DFT results

formula; symmetry; system; theory; remark; result; experimental value
AlBN2; R3m; -; LDA; -; "mean electronic relative permittivity 4.824; long-wavelength refractive index (mean over directions) 2.196; birefringence (extraordinary less ordinary index) -0.011"; -
LiNbO3-type LiTaO3; -; -; r²SCAN; -; "mean electronic relative permittivity 4.628; long-wavelength refractive index (mean over directions) 2.151; birefringence (extraordinary less ordinary index) 0.009"; electronic permittivity = 4.73 (single crystal, at 500 nm, in the basal plane, square of index near 500 nm, not long-wavelength limit), refractive index = 2.176 (trigonal, at 633 nm), size of the birefringence = 0.002 (stoichiometric, negative sign)
AgAlO2; Pna21; (010) plane strained biaxially by -1.2%; PBEsol; doubtful; "mean electronic relative permittivity 4.470; long-wavelength refractive index (mean over directions) 2.114"; -
TlF; F-43m; -; PBE; -; "mean electronic relative permittivity 3.112; long-wavelength refractive index (mean over directions) 1.764; birefringence (extraordinary less ordinary index) 0.000"; TlF (Pbcm): refractive index = 2.055 (at 589 nm)
ordered AlP0.25Sb0.25As0.5; I-4; (001) plane strained biaxially by +1.6%; PBEsol; doubtful; "mean electronic relative permittivity 10.18; long-wavelength refractive index (mean over directions) 3.191"; -
TiSiO4; Cmmm; under uniaxial strain of +0.8% in the [100] direction; PBE; doubtful; mean electronic relative permittivity 5.760; -
ordered Zr0.5Hf0.5O2; Cmmm; -; LDA; -; "mean electronic relative permittivity 4.890; long-wavelength refractive index (mean over directions) 2.211"; -
cubic K2SiF6; Fm-3m; +3% uniaxial strain along [111], other dimensions held; PBEsol; -; "mean electronic relative permittivity 1.893; long-wavelength refractive index (mean over directions) 1.376; birefringence (extraordinary less ordinary index) -0.002"; unstrained K2SiF6 (I1_1 type, Fm-3m): refractive index = 1.3391 (at 589 nm)
Sc2InYN4; Cmmm; -; PBE; doubtful; mean electronic relative permittivity 10.05; -
ordered Sc0.5Ga0.5N; R-3m; -; PBE; -; mean electronic relative permittivity 8.857; -
wurtzite GaN; P63mc; +3% biaxial strain in the (0001) plane; PBE+D3; -; "mean electronic relative permittivity 6.041; long-wavelength refractive index (mean over directions) 2.458"; "unstrained GaN (hexagonal, P63mc): electronic permittivity = 5.35 (298 K); unstrained GaN (wurtzite, P63mc): refractive index = 2.3 (300 K)"
rock-salt ZnO; -; -; PBEsol; -; "mean electronic relative permittivity 5.420; long-wavelength refractive index (mean over directions) 2.328; birefringence (extraordinary less ordinary index) 0.000"; "ZnO (2H, P63mc): electronic permittivity = 3.72; ZnO (wurtzite, P63mc): refractive index = 2.008 (one of two listed values); ZnO (zincite, P63mc): size of the birefringence = 0.016 (at 589 nm, natural crystal, 99.63% ZnO)"
MgSnPbBr6; P312; at 2 GPa; PBEsol; -; "mean electronic relative permittivity 5.495; long-wavelength refractive index (mean over directions) 2.344"; -
MgZnO2; P3m1; at 5 GPa; LDA; -; "mean electronic relative permittivity 3.746; long-wavelength refractive index (mean over directions) 1.935"; -
ordered In0.5Sc0.5N; P-4m2; in the GaScN2 lattice; LDA; -; mean electronic relative permittivity 6.554; -
wurtzite CdS; -; -; PBE; doubtful; "mean electronic relative permittivity 6.114; long-wavelength refractive index (mean over directions) 2.473"; electronic permittivity = 5.23, refractive index = 2.506 (greenockite, at 589 nm, anisotropic crystal)
zinc-blende SiC; -; (001) plane strained biaxially by +1.5%; PBE+D3; -; "mean electronic relative permittivity 7.006; long-wavelength refractive index (mean over directions) 2.647; birefringence (extraordinary less ordinary index) -0.021"; "unstrained SiC (3C, F-43m): electronic permittivity = 6.38 (298 K); unstrained SiC (phase not stated): size of the birefringence = 0.043 (visible); unstrained SiC (zincblende, F-43m): refractive index = 2.6"
ordered MoS0.5Se1.5; P3m1; (0001) plane strained biaxially by +1.5%; PBE+D3(BJ); doubtful; "mean electronic relative permittivity 14.28; long-wavelength refractive index (mean over directions) 3.779"; -
layered LiCoO2; R-3m; +2% biaxial strain in the (0001) plane; PBEsol+U; -; "mean electronic relative permittivity 6.085; long-wavelength refractive index (mean over directions) 2.467"; -
Ba2ZrTiO6; Fm-3m; -; PBE; -; "mean electronic relative permittivity 5.638; long-wavelength refractive index (mean over directions) 2.374; birefringence (extraordinary less ordinary index) 0.000"; -
ordered Mg0.25Cd0.25Zn0.5O; Pmm2; (100) plane strained biaxially by -1%; LDA; doubtful; "mean electronic relative permittivity 5.162; long-wavelength refractive index (mean over directions) 2.272"; -
ordered AlAs0.875Sb0.125; Pm; (001) plane strained biaxially by +1%; PBEsol; doubtful; "mean electronic relative permittivity 10.01; long-wavelength refractive index (mean over directions) 3.164"; -
ordered SnGe1.5Si0.5N4; Cm; -; PBEsol; doubtful; mean electronic relative permittivity 7.311; -
CaPbSe2; P4/mmm; -; PBE; doubtful; "mean electronic relative permittivity 12.51; long-wavelength refractive index (mean over directions) 3.536"; -